Computed values

optB86b-vdW predicts that an α-In2Se3 homobilayer (both tetrahedrally coordinated sides at the interface) switching from AcBbA BcCaB to AcBbA CaAbC by interlayer sliding (under a normal load of 0.5 GPa, stacking sequence read from the bottom, uppercase = anion) (remark: not checked against measurements; a layer's own planes slip at some shifts, so it may keep its form only by symmetry; sensitive to the choice of valence shells) has a theoretical shear strength for interlayer slip of 414 MPa.
r2SCAN+rVV10 gives a bilayer of α-In2Se3-type Ga2Se3 (fourfold side down) sliding from AbBcA BaAcB to AbBcA CbBaC stacking (sites labeled bottom to top, uppercase for anions and lowercase for cations) (remark: not checked against measurements; the shear stress is rough) a peak interlayer shear stress (out of AbBcA BaAcB stacking) of 296 MPa.
LDA gives a bilayer of WSSe (S-W-Se from the bottom) sliding from AbA BaB to AbA CbC stacking (sites lettered from the bottom, anions in capitals) (remark: not checked against measurements) a peak interlayer shear stress on sliding from AbA BaB stacking of 804 MPa.
LDA gives a bilayer of H-MoSTe (S-Mo-Te from the bottom) on WSe2 sliding from AbA BcB to AbA CaC stacking (stacking order: bottom → top, anions: uppercase, in-plane lattices: strained to match) (remark: not checked against measurements) a peak interlayer shear stress (out of AbA BcB stacking) of 794 MPa.